DFT results

At the PBE+D3(BJ) level, chromium(II) fluoride (P2₁/c, #14) (+2.4% biaxial strain in (100), no Poisson relaxation) shows a maximum atom-resolved spin moment of 3.077 μ_B, an elastic strain energy of 6.947 meV/atom and an average in-plane normal stress (+ tensile, − compressive) of 3.464 GPa. In the lab, unstrained CrF2 (P21/c) shows an ordered moment of 3.96 μB (for Cr, 4.2 K).
According to DFT-PBE, W₄BS (I4̄m2, #119) has a volume per atom of 14 A^3/atom.
At the PET-MAD-S 1.6 (machine-learned potential) level, hafnium molybdenum carbide (Hf₂Mo₃C₅) (R3̄m, #166) shows a Hill shear modulus of 147.3 GPa, a Hill Young's modulus EH of 374.0 GPa, an elastic modulus C11 of 469.0 GPa, an elastic modulus C12 of 188.1 GPa, an elastic modulus C13 of 174.6 GPa and an elastic modulus C33 of 421.0 GPa.
According to rigid-ion Morse (force field), barium titanium tin oxide (Ba₂TiSnO₆) (P4/mmm, #123) (biaxially strained by +1.6% in the (001) plane) has a volume per atom of 14 A^3/atom.
At the DFT-PBEsol level, Hf₃Zr₄C₂N₅ (I4mm, #107) (biaxially strained by -0.8% in the (001) plane) shows a theoretical bandgap of 0.0 eV.
At the MACE-MPA-0 (machine-learned potential) level, Ir₄GeSi (R3̄m, #166) (remark: without LO-TO splitting) shows a top zone-centre optical mode of 348 cm-1.
At the DFT-PBEsol level, manganese mercury sulfide (MnHg₂S₃) (I4̄m2, #119) (biaxially strained by +0.5% in the (100) plane) shows a maximum atom-resolved spin moment of 3.799 μ_B, an elastic strain energy of 0.295 meV/atom and an average in-plane normal stress (+ tensile, − compressive) of 0.407 GPa.
At the DFT (LDA) level, Cu2SnS3 (Cm) (+1% uniaxial strain along [100]) shows a D(E) averaged from about 0.4 eV below to about 0.4 eV above EF of 0.359 states/eV per atom.
According to rev-vdW-DF2, α-lead(II) oxide (P4/nmm, #129) (biaxially strained by +1.5% in the (001) plane) has an elastic strain energy of 2.788 meV/atom and an average in-plane normal stress (+ tensile, − compressive) of 1.476 GPa.
At the DFT (LDA) level, InB₃N₄ (Imm2, #44) (under an applied pressure of 3 GPa) shows a D(E) averaged from about 0.2 eV below to about 0.2 eV above EF of 0.062 states/eV per atom.
At the DFT-PBE level, FeB-type HfSi (Pnma) (remark: without LO-TO splitting) shows a top zone-centre optical mode of 395 cm-1.
According to r2SCAN+rVV10, barium titanium lead oxide (Ba₂TiPbO₆) (Amm2, #38) (-4.5% strain applied along the [100] axis) has an electron effective mass m* of 0.72 mₑ.